crystal	space group	system	experiment	theory	theoretical band gap [eV]
ordered Mg0.75Cd0.25Se	#65	constrained to the Mg3ZnSe4 lattice	-	TPSSh	1.65
Pb2CdI6	P-31m	at 6 GPa	-	DFT (LDA)	1.24
YK2BiSeS3	Pm	on the lattice of YTl2BiSeS3	-	DFT-r2SCAN	2.40
4H-zinc(II) sulfide	-	-	band gap 3.85 eV (4H)	DFT-PBEsol	2.12